First-principles data

r²SCAN+rVV10 gives the (010) surface of In3AsSe2S (Cm) a surface energy γ of 0.55 J m-2.
r2SCAN gives La3InO6 (Cmc21) an E_f of -3.21 eV atom⁻¹.
vdW-DF-cx predicts that InAsSe (C2/m, #12) has a theoretical density of 5.86 g/cm³, an energy above the lowest-energy combination of other phases of 63 meV per atom and a density of states at the Fermi energy of 0.10 per eV per atom.
r²SCAN+rVV10 predicts that a (103)-oriented Ru2Ta surface (I4/mmm, #139) has a surface energy γ of 2.89 J m-2.